Computed values

NaTl2TiF6 (I4/mmm) was studied in r2SCAN+U, where its mean electron mass equals 0.46 m_e.

Within r2SCAN+rVV10, (NH4)3Ta2(NH)3Cl7 (Cmcm) is found to have a mean electron mass of 3.50 m_e.

K2NpPuS4 (P2/m) was studied in r2SCAN+rVV10, where its mean electron mass equals 8.60 m_e.

Within r2SCAN+rVV10, CsTlPbS2 (C2/m) is found to have a mean electron mass of 0.48 m_e.

Cs3GdV2O8 (P-3m1) was studied in DFT (r2SCAN), where its mean electron mass equals 1.30 m_e.

Cs2SrU2O7 (I4/mmm) was studied in r2SCAN+U, where its mean electron mass equals 4.80 m_e.

Within DFT (r2SCAN), Na3TcO5 (P3121) is found to have a mean electron mass of 9.40 m_e.

In the lab, P (black phosphorus, Cmce) shows an electron mass of 0.103 m_e (single crystal, cyclotron mass, field perpendicular to bc plane, 1.3-3.2 meV, cyclotron resonance). Within r2SCAN+rVV10, P (Amm2) is found to have a mean electron mass of 0.54 m_e.

NaNbO3 (R3c) was studied in DFT (r2SCAN), where its mean electron mass equals 1.30 m_e.

K2GeAs2 (Ibam) was studied in r2SCAN+rVV10, where its mean electron mass equals 1.20 m_e.

Within DFT (r2SCAN), tetragonal double perovskite Sr2CdWO6 is found to have a mean electron mass of 3.30 m_e.

Within DFT (r2SCAN), Li2MgSnS4 (I-4) is found to have a mean electron mass of 0.51 m_e.

Within r2SCAN+rVV10, Na2MnZr2Te6 (C2/m) is found to have a mean electron mass of 0.83 m_e.

SrAsSe3 (P21/c) was studied in r2SCAN+rVV10, where its mean electron mass equals 1.80 m_e.

NaB3O5 (Pna21) was studied in DFT (r2SCAN), where its mean electron mass equals 0.58 m_e.

C20H13BrO2S (P-1) was studied in r2SCAN+rVV10, where its mean electron mass equals 6.00 m_e.